Within r2SCAN, the Ni₇In₃ (010) surface (C2/m, No. 12) (t_film = 3.8 Å) (remark: doubtful: the average over energy may be far from the value at the Fermi level itself, and can even change the other way) is found to have a density of states within about 0.2 eV of the Fermi level of 1.196 states/eV per atom. Pd substituting for Rh in RhIn2 (P4/mmm) (1 in 8) was studied in r2SCAN+rVV10, where its substitution energy equals 0.15 eV.